Calculated properties

PBEsol+DMFT gives TmMn2Ge2 [#139] (+3% biaxial strain in the (110) plane, other dimensions held) a maximum PM-phase persistent d-shell moment of 2.439 μ_B and a highest instantaneous on-site magnetic moment of the d electrons of 2.931 μ_B.
PBEsol+DMFT predicts that Ba2RuHgO6 [Fm-3m] has a maximum PM-phase persistent d-shell moment of 1.931 μ_B, a highest instantaneous on-site magnetic moment of the d electrons of 2.370 μ_B and an effective mass enhancement of 2.700.
PBEsol+DMFT gives BaFeS2O8 [#164] (-1.5% uniaxial strain along [0001]) a maximum PM-phase persistent d-shell moment of 3.869 μ_B and a highest instantaneous on-site magnetic moment of the d electrons of 3.886 μ_B.
PBEsol+DMFT predicts that Sr2NiO3I [#129] has a maximum PM-phase persistent d-shell moment of 1.217 μ_B, a highest instantaneous on-site magnetic moment of the d electrons of 1.548 μ_B and an effective mass enhancement of 2.890.
PBEsol+DMFT gives Co [#166] a maximum PM-phase persistent d-shell moment of 0.665 μ_B, a highest instantaneous on-site magnetic moment of the d electrons of 1.592 μ_B and an effective mass enhancement of 2.010.
PBEsol+DMFT predicts that ScIrCoGe [#216] (at 15 GPa) has a maximum PM-phase persistent d-shell moment of 0.707 μ_B, a highest instantaneous on-site magnetic moment of the d electrons of 1.484 μ_B and an effective mass enhancement of 2.237.
PBEsol+DMFT gives Mn2PbAl [#123] (on the lattice of Mn2GaAl) a maximum PM-phase persistent d-shell moment of 1.218 μ_B, a highest instantaneous on-site magnetic moment of the d electrons of 2.204 μ_B and an effective mass enhancement of 2.586.
PBEsol+DMFT gives RuFe2Al3 [#123] a maximum PM-phase persistent d-shell moment of 0.687 μ_B, a highest instantaneous on-site magnetic moment of the d electrons of 1.780 μ_B and an effective mass enhancement of 1.760.
PBEsol+DMFT gives InMnOSe [#129] a maximum PM-phase persistent d-shell moment of 4.604 μ_B and a highest instantaneous on-site magnetic moment of the d electrons of 4.652 μ_B.
PBEsol+DMFT predicts that L10 MnGa [#123] (remark: not the ground state) has a maximum PM-phase persistent d-shell moment of 2.389 μ_B and a highest instantaneous on-site magnetic moment of the d electrons of 2.862 μ_B.
PBEsol+DMFT gives MnCr2SiSe6 [#146] (-1% biaxial strain in the (0001) plane) a maximum PM-phase persistent d-shell moment of 4.350 μ_B and a highest instantaneous on-site magnetic moment of the d electrons of 4.408 μ_B.
PBEsol+DMFT gives BeMnSe2 [#122] a maximum PM-phase persistent d-shell moment of 4.805 μ_B and a highest instantaneous on-site magnetic moment of the d electrons of 4.825 μ_B.
PBEsol+DMFT gives FePt4PdP [#123] a maximum PM-phase persistent d-shell moment of 3.067 μ_B and a highest instantaneous on-site magnetic moment of the d electrons of 3.170 μ_B.
PBEsol+DMFT gives YCoF6 [#148] a maximum PM-phase persistent d-shell moment of 3.816 μ_B and a highest instantaneous on-site magnetic moment of the d electrons of 3.837 μ_B.
PBEsol+DMFT gives TiZrVTe6 [#8] (on the lattice of HfZrVTe6) a maximum PM-phase persistent d-shell moment of 1.871 μ_B, a highest instantaneous on-site magnetic moment of the d electrons of 2.445 μ_B and an effective mass enhancement of 2.619.
PBEsol+DMFT gives Pd6Te5S [#155] a maximum PM-phase persistent d-shell moment of 0.036 μ_B, a highest instantaneous on-site magnetic moment of the d electrons of 0.768 μ_B and an effective mass enhancement of 1.037.